{"formula": "Ta2Sn", "sg": "I4/mmm", "xc": "r²SCAN", "L* value": 77, "colour parameter a*": 0.00, "CIELAB b*": 2, "CIELAB chroma C*": 2}
{"formula": "SrYS2", "sg": "P4/mmm", "xc": "r²SCAN", "L* value": 46, "colour parameter a*": 35, "CIELAB b*": 38, "CIELAB chroma C*": 52}
{"formula": "HfFe4B", "sg": "P6/mmm", "xc": "r²SCAN", "L* value": 81, "colour parameter a*": -1, "CIELAB b*": 5, "CIELAB chroma C*": 5}
{"formula": "Ba2Pd3InGa4", "sg": "P-4m2", "xc": "r²SCAN", "L* value": 83, "colour parameter a*": -4, "CIELAB b*": 10, "CIELAB chroma C*": 11}
{"formula": "Hf2TaRu5Si2", "sg": "P4/mbm", "xc": "r²SCAN", "L* value": 78, "colour parameter a*": 0.00, "CIELAB b*": -1, "CIELAB chroma C*": 1}
{"formula": "Y2RuSn2", "sg": "Ibam", "xc": "r²SCAN", "L* value": 73, "colour parameter a*": 2, "CIELAB b*": 3, "CIELAB chroma C*": 3}
{"formula": "BaRh5Si3", "sg": "Cmcm", "xc": "r²SCAN", "L* value": 78, "colour parameter a*": 1, "CIELAB b*": 1, "CIELAB chroma C*": 1}
{"formula": "ScPd9Zn2", "sg": "P4/mmm", "xc": "r²SCAN", "L* value": 82, "colour parameter a*": -6, "CIELAB b*": -4, "CIELAB chroma C*": 7}
{"formula": "NiSnGe", "sg": "Pnma", "xc": "r²SCAN", "L* value": 84, "colour parameter a*": -2, "CIELAB b*": 6, "CIELAB chroma C*": 7}
{"formula": "La2NiCuZn4", "sg": "Amm2", "xc": "r²SCAN", "L* value": 82, "colour parameter a*": -3, "CIELAB b*": 2, "CIELAB chroma C*": 4}
{"formula": "Ti5AuSb3", "sg": "P6_3/mcm", "xc": "r²SCAN", "L* value": 72, "colour parameter a*": 2, "CIELAB b*": 5, "CIELAB chroma C*": 6}
{"formula": "CaMg3", "sg": "Fm-3m", "xc": "r²SCAN", "L* value": 88, "colour parameter a*": -1, "CIELAB b*": 0.00, "CIELAB chroma C*": 1}